First-principles data

HSE06 on r2SCAN geometries run on a-InGaZnO4 (cooling rate 3 K/ps), O atom (bonded to 1 Ga and 2 Zn; 2.75 Å from the defect) at interstitial H (charge +1; as a hydroxyl; nearest metals Zn at 2.6 Å, Ga at 2.6 Å, Zn at 2.7 Å, In at 2.8 Å and In at 3.2 Å) (remark: such values missed their lab check; a learned potential made the glass; includes a lasting rearrangement of the glass) finished: ¹⁷O NMR quadrupolar coupling parameter C_Q = 5.35 MHz